Crystal, Symmetry, Case, Functional, Remark, Result
"H-covered GaN(0001), strained by +3.0% in its plane", -, "reaction H* + H* → H2(g) (recombinative desorption) at two neighbouring top atoms (Ga-H and Ga-H), H on three top atoms in four, 1.11 nm² cell", r²SCAN+rVV10, not checked against measurements, "reaction energy (to the separated products) 2.33 eV; reaction energy (to the adsorbed products, before desorption) 2.13 eV; desorption energy of the gaseous product 0.20 eV"
amorphous SiO2 with 4.1 OH per nm², -, "reaction O-H* + Hf(NMe2)4 → O-Hf(NMe2)3* + HNMe2 (Hf(NMe2)4 = tetrakis(dimethylamido)hafnium) at a full inhibitor layer of butanoic acid (bound by nPrCOOH + OH* → C4H7O2* + H2O; 3.4 per nm²), less one molecule per cell,, 1.45 nm² cell, gas at 10 Pa", transition-state theory on rev-vdW-DF2//r²SCAN+rVV10, "not checked against measurements; from a constrained structure, not a true saddle; one patch of a glass that a learned potential made; the slab has a lower form; the true top may be higher; with estimated vibrations", "log10 of the net rate per site in s⁻¹, ignoring competing reactions (150 °C) 0.3; log10 of the net rate per site in s⁻¹, ignoring competing reactions (250 °C) -0.8; log10 of the net rate per site in s⁻¹, ignoring competing reactions (350 °C) -1.5"
"amorphous multicomponent oxide with In, Ga and Zn cations in a mole ratio of 4:2:3", -, "O atom (bonded to 3 In and 1 Zn; to 3 In without the defect; 2.54 Å from the defect) at an O vacancy holding one H (charge +1; as H on metal; the missing O was bonded to 1 In, 1 Ga and 1 Zn; nearest metals Ga at 2.0 Å, Zn at 2.0 Å, In at 2.2 Å, In at 3.2 Å and In at 3.3 Å)", LAK on r²SCAN geometries, such values missed their lab check; a learned potential made the glass; includes a lasting rearrangement of the glass, quadrupole coupling C_Q of ¹⁷O -1.92 MHz
gaseous CF3CH2I⁻, -, "doublet, anion of: 1,1,1-trifluoro-2-iodoethane", ωB97X-D3(BJ), -, least positive Hirshfeld charge on one F atom -0.15 e; most positive Hirshfeld charge on one F atom -0.11 e; Hirshfeld charge on the C atom that bears no H 0.16 e; Hirshfeld charge on the CH2 group -0.14 e; Hirshfeld charge on the I atom -0.65 e; lowest Hirshfeld spin population on one F atom 0.01
wurtzite aluminum nitride, -, "silicon on the nitrogen site, charge 0, spin 1/2, about C1 symmetry, nucleus: Al with 4 N at 1.87 to 1.90 Å, 4.84 Å from the atom with the most spin, mean of 2 alike", r²SCAN on HSE06 geometries, "the sign means little, as η is near 1", quadrupole coupling eQVzz/h of ²⁷Al 2.12 MHz
the gas-phase dissociative ionization e⁻ + Ga(NMe2)2 → Ga(NMe2)⁺ + NMe2 + 2 e⁻, -, -, r²SCAN-D4//ωB97X-D3(BJ), not checked against measurements, thermochemical threshold energy at 0 K 8.36 eV
the gas-phase ion-pair formation e⁻ + α-terpinene → C9H13⁺ (SMILES C[CH]C1=CC=C(C)CC1) + CH3⁻ + e⁻, -, "parent molecule: 1-isopropyl-4-methyl-1,3-cyclohexadiene", r²SCAN-D4//ωB97X-D3(BJ), not checked against measurements, thermochemical threshold energy at 0 K 8.78 eV
"C hopping along the Rh/TiN coincidence interface (Rh(111) ∥ TiN(111), Ti-terminated)", -, "matched at 16:13 surface cells, rotated by 13.9°, TiN strained by -0.4% and -0.4%", r2SCAN, "this method missed its lab check; an idealized interface; metastable, as the host can rebuild around the defect", energy of the substitutional C above the most stable state of C there 1.76 eV
fifth transition state in the aqueous oxidation of the Ge-Sn bond of GeF3-SnH3 (a cluster model of GeSn) by H2O2, -, "3 further explicit waters, etchant at 1 mol/L, multistep oxidation; at this point: Ge-O forms and O-O breaks", B3LYP-D4/C-PCM, -, Ge-Sn distance (bond to the leaving group) 4.599 Å; magnitude of the imaginary frequency 474 cm-1; Ge-O distance (forming bond) 2.289 Å; angle between the forming bond and the bond to the leaving group 33 degrees
low-density non-crystalline InGaZnO4 (mass density 4.75 g/cm³), -, "O atom (bonded to 1 Ga and 2 Zn at 1.83 to 2.02 Å), defect-free, quenched sample 5", r2SCAN, such values missed their lab check; a learned potential made the glass, quadrupole coupling C_Q of ¹⁷O 5.25 MHz; field-gradient asymmetry η 0.39
gaseous Cu(OAc)2⁺, -, "singlet, cation of: bis(acetato)copper", B2GP-PLYP-D3(BJ)//ωB97X-D3(BJ), -, electronic energy of the triplet relative to the singlet 1.34 eV
O in place of one Si atom 3.1 Å below the Si-terminated PtSi(011) surface, -, "axes b < a < c, O relaxes off the site", rev-vdW-DF2, "a whole plane shifted sideways, so it may depend on the slab's size", height of O above the clean surface's top atoms -2.27 Å; displacement of O from the lattice site 1.73 Å; distance from O to the nearest Si 1.66 Å; Bader charge of O -1.58 e; largest displacement of a host atom 1.32 Å
interstitial O in amorphous In-Ga-Zn-O with an In:Ga:Zn atomic ratio of 3:1:1, -, "charge -1, with O bonded to Ga at 1.90 Å, In at 2.15 Å, In at 2.24 Å", r2SCAN, a learned potential made the glass, Bader charge of that O -1.07 e
an O vacancy in amorphous In-Zn oxide (In:Zn = 2:1), -, 168-atom sample no. 5, HSE06 (relaxed in HSE06), a learned potential made the glass; not checked against measurements; corrected for the glass's own relaxation, long-range migration barrier from the deepest site (charge +2) 1.08 eV
"Al,Ga-codoped polar orthorhombic (Pca2_1) ZrO2 with Al on 3.12% and Ga on 3.12% of the cation sites and compensating vacancies on 1.56% of the O sites", -, "stress-free, one quasi-random Zr30AlGaO63 cell, uniform polarization reversal with the polar and spacer layers swapping roles", r²SCAN+rVV10, -, volume per cation site (at the transition state) 33.81 Å³; calculated band gap (at the transition state) 4.0 eV
gas-phase dissociation MoCpCl → MoCp + Cl, -, -, B2GP-PLYP-D3(BJ)//ωB97X-D3(BJ), not checked against measurements, bond dissociation energy at 0 K 5.49 eV
the gas-phase reaction Ti(CH2tBu)(NMe2)3 → Ti(NMe2)3 + CH2tBu, -, -, r²SCAN-D4//PBE0-D3(BJ), -, bond dissociation enthalpy at 298 K 247.7 kJ/mol
unsupported slab model of β-Ga2O3(010) built from 10 cation layers of the C2/m crystal, -, "indexed on a 12.2 × 3.0 × 5.8 Å cell, with 10 H2O taken up on each face per 69 Å² cell", r²SCAN+rVV10, not checked against measurements, mean bond length of O bound to 3 cations (at the surface) 1.90 Å; mean Bader charge of O bound to 3 cations (at the surface) -1.30 e; mean bond length of OH bound to 1 cation (at the surface) 1.88 Å; mean Bader charge of OH bound to 1 cation (at the surface) -0.67 e; mean bond length of OH bound to 2 cations (at the surface) 1.94 Å; mean Bader charge of OH bound to 2 cations (at the surface) -0.65 e
zinc-blende GaAs, F-43m, "I on As's site, charge +2", r2SCAN, -, displacement of I from the lattice site 0.01 Å
Sn on the Si site at the (011) twin boundary in C54 TiSi2, -, "one solute atom per 1.13 nm², with a the shortest axis and c the longest", PBEsol, not checked against measurements, Rice-Wang change in the work of separation per solute atom (negative if embrittling) (solute at its most stable site on either fracture surface) -1.69 eV
"aqueous Ge–H oxidation of germanium, modeled as a Ge(GeH3)2(OH)-H cluster, with H2O2 as the oxidant", -, "3 further explicit waters, etchant at 1 mol/L, one-step oxidation", LC-ωPBE-D3(BJ)/SMD//B3LYP-D4, "this method missed its lab check; B3LYP-D4 and ωB97M-V disagree, so the saddle may be misplaced; ωB97M-V's barriers for Ge and SiGe are far above those from measured etch rates", "Gibbs energy barrier at 25 °C (largest rise from the reactants or any minimum reached first) 176.8 kJ/mol; log10 of the Eyring rate per bond in s⁻¹ (25 °C, 1 mol/L of etchant) -18.2"
"initially bare InP(110), after adsorbing 8.2 F per nm²", -, 1.47 nm² cell, r²SCAN+rVV10, "a rebuilt layer, which a real surface needn't reach; this method missed its lab check on level shifts", shift of the vacuum level from the unmodified surface (against the potential deep in the slab) 1.11 eV
the gas-phase dissociative electron attachment e⁻ + Rh(C2H4)(CO) → Rh(CO)⁻ + C2H4, -, -, B2GP-PLYP-D3(BJ)//ωB97X-D3(BJ), not checked against measurements, thermochemical threshold energy at 0 K -0.20 eV
gas-phase reaction MoO2Br2 + C6H5OH → MoO(OC6H5)(OH)Br2, -, "second reactant: a molecular model of a phenolic hydroxyl; surface modeled: an oxidised carbon mask, or a resist", transition-state theory with Eckart tunneling on ωB97M-V//ωB97X-D3(BJ), not checked against measurements, "log10 of the rate constant in cm³ molecule⁻¹ s⁻¹ (100 °C, high-pressure limit) -25.9; log10 of the rate constant in cm³ molecule⁻¹ s⁻¹ (200 °C, high-pressure limit) -23.9; log10 of the rate constant in cm³ molecule⁻¹ s⁻¹ (300 °C, high-pressure limit) -22.5; log10 of the rate constant in cm³ molecule⁻¹ s⁻¹ (400 °C, high-pressure limit) -21.5"